Calculated properties

[PET-OMat-S (machine-learned potential)] Sc₂Fe₂CoAl (space group C2/m): formation enthalpy = -0.36 eV/atom
[DFT-PBEsol] Nb₂Ru₄TiAl (space group P4/mmm), (2+2) SL: formation enthalpy = -0.53 eV/atom
[DFT (LDA)] Ni3GaTe2, sheet, two layers, parallel, Te over Te: calculated band-gap energy = 0.00 eV
[DFT-PBEsol] Ce₂NiZn₃ (space group Pmm2): electronic DOS in a window of about ±0.4 eV centered on the Fermi energy = 2.339 states/eV per atom, spin polarization near EF = 13.73 %, largest on-site spin moment = 0.295 Bohr magnetons